Simulation summary

HSE06 run on Co₂AlSiGe₂ (#115) (remark: doubtful: it includes the strain energy of another functional's geometry) finished: ΔH_mix relative to CoSiGe (P4/nmm) and CoAlGe (P4/nmm) = -18.78 meV atom⁻¹